Simulation summary

formula, case, functional, remark, "reaction energy E_rxn, non-interacting separate adsorbates [eV]"
the reaction Ru(chd)(CO)3* → Ru(chd)(CO)2* + CO* on Ru(10-15), "chd: 1,3-cyclohexadiene", optB88-vdW//rev-vdW-DF2, this method puts whole depositions too far uphill, -1.28
the reaction HCOOH* → COOH* + H* on Rh(100), -, rev-vdW-DF2, not checked against measurements, -0.78